## TiFe₂BeSi₂ (C2/m, monoclinic)
r²SCAN results
density: 5.34 g cm⁻³
energy above the lowest-energy combination of other phases: 210 meV per atom
cohesive energy per atom: 4.77 eV per atom
D(E_F): 0.33 per eV per atom

## FeSi₂ (Cmce, orthorhombic)
r²SCAN results
bulk modulus B_0: 197 GPa
observed: bulk modulus = 243.5 GPa

## Cu9Al3Ge (P63/m)
r²SCAN results
net magnetic moment μ: 0.00 μ_B/atom

## Hg₂PtSnSe₄ (I4̄, tetragonal)
r2SCAN+rVV10 results
heat of formation: -0.11 eV per atom

## CuGaGeTe4 (I-4)
HSE results
cell volume per atom: 29.7 Å³/atom

## TaOBr₃ (P2₁/m, monoclinic)
r2SCAN, of the electrons alone, at long wavelengths results
birefringence Δn: 0.230
real part of the refractive index: 1.823

## Sc3C4 (P4/m)
r²SCAN results
cell volume per atom: 12.3 Å³/atom

## Sn₂SbTe₂ (R3m, rhombohedral)
r2SCAN+rVV10 results
heat of formation: -0.21 eV per atom

## Sc₆O₅N (Pmmm, orthorhombic)
r²SCAN results
calculated energy gap: 0.00 eV

## ZrGeTe (P4/nmm, tetragonal)
r²SCAN results
net magnetic moment μ: 0.00 μ_B/atom

## WRuP (Pnma, orthorhombic), (111) slab
r²SCAN results
work function: 4.53 eV

## TlCu₄TeSe₂ (P4/mmm, tetragonal), (103) slab
r²SCAN results
work function: 4.62 eV

## SrZnSiS₄ (P3₁, trigonal)
r2SCAN+rVV10 results
cell volume per atom: 22.7 Å³/atom

## Cu4MgNb2Te8 (C2), temperature: 600, bands: hse06, carriers: holes, doping: 19
r2SCAN's bands fitted to HSE06's (with spin-orbit coupling) results
electronic band gap used (HSE06 hybrid functional, spin-orbit effects included): 1.35 eV

## SnSb₂Te₄ (R3m, rhombohedral)
HSE results
calculated energy gap: 0.00 eV

## Gd2TiO5 (Pnma)
Boltzmann equation in r2SCAN results
fraction of the phonon thermal conductivity carried by interband tunneling at 300 K (r2SCAN BTE): 8.00 %
mean ratio of phonon line width to phonon frequency at 300 K (DFT-BTE, r2SCAN): 2.20 %

## Cu₃GaAl₂O₆ (P3̄m1, trigonal)
r²SCAN results
shear modulus: 80 GPa
elastic modulus: 209 GPa

## IrPd2PtCu4As (Amm2)
r2SCAN+rVV10 results
shear modulus: 59 GPa
elastic modulus: 160 GPa

## LaBeSbO5 (C2/c)
r²SCAN results
cell volume per atom: 12.2 Å³/atom

## Ba₆CoSc₂Ta₃O₁₈ (P6̄m2, hexagonal)
r2SCAN+rVV10 results
heat of formation: -3.33 eV per atom

## CsZnP (Cmcm, orthorhombic)
HSE results
heat of formation: -0.41 eV per atom

## Dy4Mg2ZrSiO12 (P-1)
r²SCAN results
bulk modulus B_0: 174 GPa

## Sr₄Sb₂Se (I4̄2d, tetragonal)
r2SCAN+rVV10 results
heat of formation: -1.57 eV per atom

## Ti7MoN8 (R3m)
isotropic Eliashberg theory in r2SCAN results
isotropic Migdal–Eliashberg critical temperature: 12.1 K